Computed values

According to r2SCAN+rVV10, a substrate-free HfO<sub>2</sub> film with a thickness of 5 cation layers, cut parallel to the (111) plane of the polar Pca21 crystal (polarization along c, NH<sub>3</sub> adsorbed on both sides, 3 per side per 45 Å² surface cell) (remark: not checked against measurements; includes the effect of the field from its faces' net charge) has a surface excess energy per unit area relative to the parent crystal and gaseous NH<sub>3</sub> at 0 K, averaged over both sides of 0.548 J m-2, a relative energy ΔE taking the bulk m-phase (P21/c) and isolated NH<sub>3</sub> at 0 K as zero of 198.4 meV per cation and an average adsorption energy E<sub>ads</sub> per NH<sub>3</sub> molecule, referenced to the clean slab (negative if favourable) of -1.136 eV.
At the LDA on r2SCAN+rVV10 geometries level, a substrate-free Hf<sub>0.5</sub>Zr<sub>0.5</sub>O<sub>2</sub> film with a thickness of 4 cation layers, cut parallel to the (001) plane of the polar Pca21 crystal (alternating hafnium and zirconium planes, polar c axis, lattice relaxed in the film plane, areas taken as cut, both faces bare and named by the polarization as cut) (remark: not checked against measurements; the film left that phase as it relaxed, and what it became depends on the search) shows a surface excess energy per unit area relative to the parent crystal, averaged over both sides of 1.152 J m-2, an energy with respect to the bulk monoclinic (P21/c) phase of 519.4 meV per cation and an E<sub>vac</sub> at the face with positive polarisation charge referenced to E<sub>vac</sub> at the face with negative polarisation charge of 0.00 eV.
According to r2SCAN on r2SCAN+rVV10 geometries, an isolated slab with 2 metal-atom layers built from bulk P42/nmc ZrO<sub>2</sub> in the (110) orientation (2 O removed from each face of the 26 Å² slab cell with 2 F added for each one, indexed using cell edges of 3.6, 3.6 and 5.2 Å) (remark: not checked against measurements; the film left that phase as it relaxed, and what it became depends on the search) has a surface excess energy per unit area, averaged over the top and bottom surfaces and referenced to the crystal and free HF and H<sub>2</sub>O at 0 K of -1.595 J m-2, an energy above the monoclinic bulk (space group P21/c), with HF and H<sub>2</sub>O referenced to the free molecules at 0 K of -1236.8 meV per cation and an abs(E<sub>vac</sub>(top face) − E<sub>vac</sub>(bottom face)) of 0.00 eV.